First-principles data

Crystal & Space group & experiment & Functional & Formation energy [eV atom⁻¹] \\
\hline
FeTe2 & Pnnm & FeTe2 (ε, Pnnm): formation enthalpy -17.3 kcal/mol (298 K) & LAK & 0.01 \\
Cu3Se2S & Cmcm & - & r2SCAN & -0.24 \\
Ca$_2$Ge$_7$O$_{16}$ & P$\bar{4}$b2 & - & PBE0 & -2.01 \\
LaGeI & P$\bar{3}$m1 & - & rev-vdW-DF2 & -1.15 \\